One N2 molecule in SnO2 in the amorphous state (static, min.-energy site, 1 cell, d(center–nearest atom) = 2.13 Å in pristine glass, min. contact d(N···Sn) = 2.26 Å) was studied in r2SCAN+rVV10 (remark: a learned potential made the glass; for the intact gas, which may also react with the glass), where its total Bader charge of the molecule equals -0.11 e, its bond length of the molecule equals 1.110 Å, its largest single-atom displacement of the glass network equals 0.38 Å and its deformation energy of the glass equals 0.68 eV.
One NH3 molecule in amorphous GeO2 (at one cell's lowest site, centred 2.49 Å from the nearest atom of the undisturbed glass, closest contact H to O 1.98 Å, at rest) was studied in r2SCAN+rVV10 (remark: a learned potential made the glass), where its total Bader charge of the molecule equals 0.18 e, its length of the molecule's longest bond equals 1.026 Å, its largest single-atom displacement of the glass network equals 0.42 Å and its deformation energy of the glass equals 0.96 eV.
One NH3 molecule in a-SiOₓ (x = 1.75, Si40O70 model) (at one cell's bottleneck, in a ring of 7 Si and 7 O atoms, centred 1.78 Å from the nearest atom of the undisturbed glass, closest contact N to Si 1.93 Å, at the transition state) was studied in r2SCAN+rVV10 (remark: the glass is a bond-switching model), where its total Bader charge of the molecule equals 0.05 e, its length of the molecule's longest bond equals 1.024 Å, its largest single-atom displacement of the glass network equals 0.81 Å and its deformation energy of the glass equals 2.27 eV.
Within r2SCAN+rVV10, one triplet O2 molecule in amorphous TiO2 (at one cell's lowest site, centred 1.81 Å from the nearest atom of the undisturbed glass, closest contact O to O 2.44 Å, at rest) (remark: a learned potential made the glass; bonds of the glass change; the search can miss sites where the gas takes an electron or reacts) is found to have a total Bader charge of the molecule of -0.04 e, an on-molecule spin as a fraction of the free-molecule spin (S/S_free) of 0.97, a bond length of the molecule of 1.221 Å, a largest single-atom displacement of the glass network of 0.95 Å and a deformation energy of the glass of 0.43 eV.